rev-vdW-DF2 predicts that ZrCp2Cl adsorbed on Si-terminated ZrSi2(021) (axes c < a < b) has a closest Zr(ads)–Si(surf) contact of 2.70 Å, a closest Cl(ads)–Zr(surf) contact of 2.79 Å, a longest zirconium-carbon bond length in the adsorbate of 2.57 Å, a largest C-C bond length inside the adsorbate of 1.43 Å and a d_Zr–Cl of the adsorbed species of 2.50 Å.